Calculated properties

[r2SCAN+rVV10] bare Al(111), surface Al atom (bonded to 7 Al, and to O and Mo of the adsorbate; 0.1 Å below the adsorbate-free surface's top heavy atom; one of 2 alike) beside reacted MoO2Cl2 (split into ClMo (on Al), 2 × O (on Al) and Cl (on Al)), coverage 0.91 per nm² (remark: other products may be lower): min. Al-Al bond distance = 2.71 Å, longest Al–Al bond = 2.89 Å, distance from surface Al to the bonded O atom of the adsorbate = 1.92 Å, distance from surface Al to the bonded Mo atom of the adsorbate = 2.47 Å